Calculated properties

ZrAs₂ in Pnma, no. 62, conduction electrons | r2SCAN + SOC (remark: The undoped crystal's own electrons and holes change the coefficient by 10 μV/K or more up to 10²¹ per cm³ at 300 K, up to 10²¹ at 600 K and up to 10²¹ at 900 K, and the second set's often at heavier doping and lower temperature too. Those values hang on the overlap, and on giving electrons and holes the same relaxation time. r2SCAN can close a real gap. HSE06 gives these bands no gap) | S at carrier concentration 1e+18 cm⁻³ and T = 600 K: -15 μV/K | S at carrier concentration 1e+19 cm⁻³ and T = 600 K: -16 μV/K | S at carrier concentration 1e+20 cm⁻³ and T = 600 K: -19 μV/K | S at carrier concentration 1e+21 cm⁻³ and T = 600 K: -30 μV/K
BaSn₃ in P6₃/mmc, no. 194 | PBEsol + SOC | phonon energy at which the cumulative resistivity at 77 K reaches 50% of its total: 8.0 meV
ZrSnTe in P4/nmm, no. 129 | PBEsol + SOC | maximum phonon energy: 27 meV
hexagonal InGaO3 in P63/mmc, at 300 K | r²SCAN | median free path ℓ of the phonons that carry heat: 110 nm | median phonon group velocity (heat-carrying modes): 3.4 km/s | median heat-carrier lifetime: 27 ps